Task: estimate the HSE06 result for the (10-10) facet of hexagonal Y<sub>3</sub>PtPd<sub>2</sub>Sn<sub>3</sub> (P-62m) (d<sub>slab</sub> = 19.3 Å).
Answer: mean density of states in a window of roughly ±0.2 eV centred on E<sub>F</sub> 0.383 states/eV per atom

Task: estimate the PBEsol result for Ge substituting for C in TlBC4N4 (C2/c) (1 in 16) (remark: doubtful: the cell isn't fully relaxed).
Answer: ΔE<sub>sub</sub> 2.15 eV

Q: What does PBEsol give for the (100) facet of tetragonal ScMnGe (P4/nmm) (d<sub>slab</sub> = 9.5 Å)?
A: The average nearest-neighbor distance is 2.542 Å, the vertical distance between the film's topmost and bottommost nuclei is 7.611 Å and the minimum distance between any two atoms is 2.425 Å.

Task: estimate the LDA result for the (110) surface of CeHg (Pm-3m) (8.0 Å film).
Answer: net magnetization 0.58 μB per atom